First-principles data

Compound & Space group & Method & Remark & Mixing energy relative to Sb4Se3Te3 and Sb4S3Te3 in the R3m structure [meV per atom] \\
\hline
Sb8SeS5Te6 & Cm, No. 8 & HSE06+D3(BJ) & doubtful: it includes the strain energy of another functional's geometry & -2.189 \\